Computed values

Task: estimate the LDA result for LuScHfC2 in Imm2 (remark: doubtful: it includes the strain energy of another functional's geometry).
Answer: energy of mixing ΔE_mix (reference states: Sc2HfC2 and Lu2HfC2, both in space group Immm) 9.988 meV/atom